1. RbNa2AgO2 in Pnnm: r2SCAN meta-GGA Tr(κL)/3 of the isotopically pure material at 300 K (BTE, r2SCAN functional) 1.98 W/mK, four-phonon contribution to the total scattering rate of heat-carrying phonons at 300 K (BTE, r2SCAN) 13 %
2. thenardite (Na2SO4) in No. 70: r2SCAN meta-GGA Tr(κL)/3 of the isotopically pure material at 300 K (BTE, r2SCAN functional) 1.84 W/mK, four-phonon contribution to the total scattering rate of heat-carrying phonons at 300 K (BTE, r2SCAN) 30 %
3. Na3AgSn2O6 in C2/m: r2SCAN meta-GGA Tr(κL)/3 of the isotopically pure material at 300 K (BTE, r2SCAN functional) 2.73 W/mK, four-phonon contribution to the total scattering rate of heat-carrying phonons at 300 K (BTE, r2SCAN) 20 %
4. clinopyroxene CaZnGe2O6: r2SCAN meta-GGA Tr(κL)/3 of the isotopically pure material at 300 K (BTE, r2SCAN functional) 4.19 W/mK, four-phonon contribution to the total scattering rate of heat-carrying phonons at 300 K (BTE, r2SCAN) 7 %
5. Li2Ti2O5 in No. 37: r2SCAN meta-GGA Tr(κL)/3 of the isotopically pure material at 300 K (BTE, r2SCAN functional) 5.44 W/mK, four-phonon contribution to the total scattering rate of heat-carrying phonons at 300 K (BTE, r2SCAN) 19 %